With MACE-MPA-0 (machine-learned potential), we obtain for wolframite-type ScNbO₄ an ω_max(Γ) of the simulation cell of 778.2 1/cm.

With PBE, we obtain for BaSrHf₂O₆ (Cmmm) an ω_max(Γ) of the simulation cell of 775.9 1/cm.

With r2SCAN, we obtain for a sheet of In3AlGa2Se6 an ω_max(Γ) of the simulation cell of 353.0 1/cm.

With PBE, we obtain for AgCl (F-43m) an ω_max(Γ) of the simulation cell of 186.9 1/cm.

With r2SCAN, we obtain for zinc-blende AlP (F4̄3m) an ω_max(Γ) of the simulation cell of 440.2 1/cm.

With SevenNet-0 (machine-learned potential), we obtain for La₂YAl₃O₉ (P3̄m1) an ω_max(Γ) of the simulation cell of 780.8 1/cm.

Calculations on Sb₂MnFeO₆ (R3) with PET-OMat-S (machine-learned potential) (remark: not the ground state) yield an ω_max(Γ) of the simulation cell of 604.8 1/cm.

With PET-OMAD-S (machine-learned potential), we obtain for B2 IrAl (Pm-3m) an ω_max(Γ) of the simulation cell of 337.7 1/cm.

With PBE+D3(BJ), we obtain for rhombohedral SbI₃ (R3̄) an ω_max(Γ) of the simulation cell of 165.0 1/cm.

Calculations on BaPbSr₂Hf₄O₁₂ (P4/mmm) with SevenNet-l3i5+D3(BJ) (machine-learned potential) yield an ω_max(Γ) of the simulation cell of 833.9 1/cm.

With r2SCAN, we obtain for Cd₄Se₂STe (Pm) an ω_max(Γ) of the simulation cell of 260.1 1/cm and a ΔE_mix vs. Pmm2 Cd₄Se₃Te and Pmm2 Cd₄S₃Te of 2.979 meV/atom.

Calculations on Hf2TiSiO8 (I-4m2) with PBE yield an ω_max(Γ) of the simulation cell of 932.9 1/cm.

With PBEsol, we obtain for In₂AlP₂As (I4̄m2) an ω_max(Γ) of the simulation cell of 394.6 1/cm.

Calculations on BaAlBTiO₆ (R3) with MACE-MPA-0 (machine-learned potential) yield an ω_max(Γ) of the simulation cell of 1068 1/cm.

Calculations on Pb₃Hf₂TiO₉ (Cm) with SevenNet-0 (machine-learned potential) yield an ω_max(Γ) of the simulation cell of 777.5 1/cm.

Calculations on Ni₂Cu₂Al₃In (I4mm) with SevenNet-0 (machine-learned potential) (remark: doubtful: it relaxed to a cell whose proportions differ from the given one's by over 8%) yield an ω_max(Γ) of the simulation cell of 337.5 1/cm and a ΔE_mix vs. P4/mmm NiCuAl₂ and P4/mmm NiCuIn₂ of 5.742 meV/atom.

Calculations on ZrGeSi₄N₈ (Pm) with PET-OMAD-S (machine-learned potential) yield an ω_max(Γ) of the simulation cell of 1052 1/cm.

Calculations on SnPb₃S₄ (Pm3̄m) with MACE-MPA-0 (machine-learned potential) yield an ω_max(Γ) of the simulation cell of 116.7 1/cm.

Calculations on Sc₃AlN₄ (Pm3̄m) with LDA yield an ω_max(Γ) of the simulation cell of 578.1 1/cm and a ΔE_mix vs. Fm3̄m ScN and Fm3̄m AlN of 123.3 meV/atom.

With PBEsol, we obtain for Sc2InCu3O6 (C2/m) an ω_max(Γ) of the simulation cell of 678.8 1/cm and a ΔE_mix vs. R3̄m ScCuO₂ and R3̄m InCuO₂ of 22.59 meV/atom.

With PET-MAD-S 1.6+D3(BJ) (machine-learned potential), we obtain for ZrSnN₂Cl₂ (Pmm2) an ω_max(Γ) of the simulation cell of 750.8 1/cm.

Calculations on TiSnSi₂O₈ (P3m1) with MACE-MPA-0 (machine-learned potential) yield an ω_max(Γ) of the simulation cell of 1159 1/cm.

Calculations on Na₄Sb₄Se₇S (R3m) with PET-OMat-S (machine-learned potential) yield an ω_max(Γ) of the simulation cell of 198.5 1/cm.

Calculations on ScGaIn2O6 (R3) with r2SCAN yield an ω_max(Γ) of the simulation cell of 637.5 1/cm.

With r2SCAN, we obtain for GeScBiTe4 (I-4m2) an ω_max(Γ) of the simulation cell of 223.4 1/cm.

With PET-OMAD-S (machine-learned potential), we obtain for InGaPAs (Cm) an ω_max(Γ) of the simulation cell of 311.6 1/cm.

With PBE, we obtain for zinc-blende SnC an ω_max(Γ) of the simulation cell of 609.1 1/cm.

Calculations on 3C-SiC (F4̄3m) with GFN1-xTB (tight binding) yield an ω_max(Γ) of the simulation cell of 712.9 1/cm and an alloy formation energy referenced to the Fd3̄m phases of carbon and silicon of 27.53 meV/atom.

Calculations on Na3LiC2O6 (Cm) with MACE-MPA-0+D3(BJ) (machine-learned potential) yield an ω_max(Γ) of the simulation cell of 1427 1/cm.

Calculations on HfSnO4 (I41/amd) with PBEsol yield an ω_max(Γ) of the simulation cell of 838.4 1/cm.

With PBE, we obtain for Sr2TiSnO6 (Fm-3m) an ω_max(Γ) of the simulation cell of 788.8 1/cm.

With PBEsol, we obtain for cubic vacancy-ordered double perovskite Rb₂SnI₆ an ω_max(Γ) of the simulation cell of 161.3 1/cm.